| compound | symmetry | system | theory | remark | result |
|---|---|---|---|---|---|
| AlCl3 adsorbed on a free monolayer of MoS2, with one top S in 16 missing | - | coverage 0.72 per nm², intact | r2SCAN+rVV10 | - | shortest Al-S bond length between adsorbate and surface 2.50 Å; largest Al-Cl bond length change upon adsorption 0.040 Å |
| 3C-SiC (space group F-43m) with 0.926% of the C atoms replaced by Sb (4.5×10²⁰ cm⁻³) | - | neutral dopants in a periodic supercell, undoped r2SCAN lattice parameters, without SOC | TASK on r2SCAN geometries | not checked against measurements | Fermi energy measured from the bottom of the conduction band for rigid filling of the undoped host bands with as many electrons 0.324 eV; rigid-band DOS at E_F of the host at the same n-type carrier concentration 2.2e+21 per eV per cm³ |
| dipolar dissociation (DD) channel e⁻ + RuOCl4 → O⁻ + [RuCl4]⁺ + e⁻ (gas phase) | - | - | PBE0-D3(BJ)//ωB97X-D3(BJ) | not checked against measurements | thermochemical threshold E_th(0 K) 11.21 eV |
| aqueous [In(C3H4N2)(H2O)5]³⁺ | - | octahedral, singlet, ligand bound by 1 ring N, protonated at ring N; ligand, in any protonation state: imidazole | B3LYP-D4/C-PCM with 12 explicit outer waters | - | ⟨r(In–N_ring)⟩ 2.189 Å; mean In–O(aqua) distance 2.213 Å; number of solute–outer water hydrogen bonds with the solute as donor 11; number of hydrogen bonds donated to the solute by outer-shell water molecules 2 |
| TiNi2Cu | #59 | cell chosen so that a < b | TASK | not checked against measurements | total Fermi surface area, summed over both spins 25.9 Å⁻²; average Fermi velocity 4.58 ×10⁵ m/s; electronic density of states at the Fermi energy, N(E_F) 0.463 states/(eV atom) |
| perovskite-type SrTiO3 in which magnesium replaces 1 of the titanium atoms and lanthanum replaces 2 of the strontium atoms in 8 formula units | - | most favorable arrangement found, cell and ions relaxed, space group P1, referred to pseudo-cubic axes a ≤ b ≤ c | DFT (LDA) | the same calculation in PBEsol on the r2SCAN+rVV10 structure missed its lab check | ε_∞,aa 5.93; electronic dielectric constant ε_∞ along b 5.89; clamped-ion dielectric constant in the c direction 5.97 |
| Re(0001) with its terrace covered by 1.0 F per nm² | - | etch step *ReF4 + *F → ReF5(g) (the Re is an adatom, and takes F from the terrace), 1.05 nm² supercell | RPBE//r2SCAN+rVV10 | not checked against measurements; a higher saddle may lie on the way; the open-shell product is less sure | E_a,overall (largest rise from any state to a later one, incl. desorption) 2.26 eV |
| dissociation of adsorbed WO2Cl into WOCl* and O* on Si-terminated t-WSi2(112) (tetragonal) | - | - | harmonic transition-state theory on rev-vdW-DF2 | this method missed its lab check on barriers; the saddle has no imaginary mode on a rigid slab | log10 of the forward rate constant in s⁻¹ at 200 °C 1.0; log10 of the forward rate constant in s⁻¹ at 300 °C 3.1; log10 of the forward rate constant in s⁻¹ at 400 °C 4.5 |
| freestanding (111)-oriented ZrO2 thin film 5 cation layers thick, cut from the ferroelectric orthorhombic Pca2_1 phase | - | polar along c, each face carrying 1 H2O per 46 Å² surface cell | one-shot HSE06 on r2SCAN+rVV10 orbitals and geometries | this method missed its lab check; it may have no barrier to the lower form; sensitive to the arrangement of H; only metastable; the k-mesh can miss a band edge | IE from the bulk valence band edge (P⁺ face) 7.20 eV; bulk-referenced IP on the negative side of the polarization 8.75 eV |
| AlN(0001), with NH2 on three in four of the top Al atoms and NH3 on the rest | - | band of the torsion of NH2 bonded to Al (mixed with the wag of NH2 bonded to Al; the higher in wavenumber of 2 such; one mode per cell), 1.0 nm² cell | DFT (PBEsol) | not checked against measurements; the slab has an unscreened polarization field; rough, from few k-points | in-plane infrared intensity I_x + I_y per cell 39 km/mol |
| the gas-phase reaction ScCl2(NCO) → ScCl2 + NCO | - | - | a collision-limit estimate on PBE0-D3(BJ) | not checked against measurements | upper-limit estimate of log10(k_∞ / s⁻¹) at T = 200 °C -36.5; upper-limit estimate of log10(k_∞ / s⁻¹) at T = 300 °C -26.9; upper-limit estimate of log10(k_∞ / s⁻¹) at T = 400 °C -20.2 |
| La3Pt4Zn4 | #71 | r2SCAN-relaxed structure, a < b < c | DFT (r2SCAN) | - | ballistic conductance per unit area across the (001) plane 0.300 ×10¹⁵ S/m²; ballistic conductance per unit area across the (100) plane 0.489 ×10¹⁵ S/m²; ballistic conductance per unit area across the (010) plane 0.405 ×10¹⁵ S/m²; ballistic conductance per unit area across the (110) plane 0.486 ×10¹⁵ S/m²; ballistic conductance per unit area across the (101) plane 0.481 ×10¹⁵ S/m²; ballistic conductance per unit area across the (011) plane 0.382 ×10¹⁵ S/m² |